TiAuIn (F-43m) was studied in LDA, where its elastic stiffness c44 equals 52.09 GPa, its Poisson's ratio (Voigt–Reuss–Hill average) equals 0.349, its longitudinal acoustic velocity (polycrystalline average) equals 4.369 km s⁻¹, its isotropic aggregate VS equals 2.105 km s⁻¹ and its θD^el equals 260.0 K.

ordered GaTe0.25Se0.25S0.5 (Cm) was studied in MS2 (remark: doubtful: it includes the strain energy of another functional's geometry), where its formation energy per atom equals -0.55 eV atom⁻¹.

Cu5In (C2/m) (+3% biaxial strain in (001), no Poisson relaxation) was studied in PET-OMat-S (machine-learned potential) (remark: without LO-TO splitting), where its ω_max(Γ) equals 207 1/cm.

La3ZnCd (Cmcm) was studied in SOGGA, where its atomic volume equals 27.5 Å3/atom.

Pt3ZnGa2 (P4/mmm) was studied in PBEsol, where its atomic volume equals 14.5 Å3/atom.

Within HSE06, BaMgAlSn2 (I-4m2) (shear strain of +1.5% between the [001] and [100] directions) is found to have a calculated E_gap of 0.00 eV.

Within PBEsol, Pd3Cu5 (Cmmm) (+0.8% uniaxial strain along [001]) (remark: doubtful) is found to have an average DOS within approximately ±0.2 eV of the Fermi level of 0.463 states/eV per atom.

RbLi2F3 (I4/mmm) was studied in DD-r2SCANH, where its calculated E_gap equals 13.21 eV.